Q: What does r2SCAN give for orthorhombic Ba2CaF6 (No. 71)?
A: The vibrational free energy (50 K) is 37 meV/atom, the vibrational free energy (100 K) is 34 meV/atom, the vibrational free energy (200 K) is 18 meV/atom, the vibrational free energy (298 K) is -8 meV/atom, the vibrational free energy (600 K) is -129 meV/atom and the vibrational free energy (1000 K) is -350 meV/atom.

Task: estimate the r2SCAN+rVV10 result for trigonal SrMg2As2 (No. 164).
Answer: vibrational free energy (50 K) 33 meV/atom, vibrational free energy (100 K) 29 meV/atom, vibrational free energy (200 K) 12 meV/atom, vibrational free energy (298 K) -16 meV/atom, vibrational free energy (600 K) -145 meV/atom and vibrational free energy (1000 K) -376 meV/atom